First-principles data

Si2CN4 (Aea2), In on Si's site
functional: r²SCAN
nearest-neighbour In–N distance, charge state 0: 2.04 angstrom
In displacement from the ideal lattice site, charge state 0: 0.25 angstrom
nearest-neighbour In–N distance, charge state -1: 2.05 angstrom
In displacement from the ideal lattice site, charge state -1: 0.38 angstrom
nearest-neighbour In–N distance, charge state -3: 2.32 angstrom
In displacement from the ideal lattice site, charge state -3: 1.00 angstrom